First-principles data

Compound  Symmetry  Case  Method  E_surf [J/m2]
orthorhombic LaZn5Ga2(100) surface  Immm  10.1-Å-thick slab  r²SCAN+D3(BJ)-ATM  1.26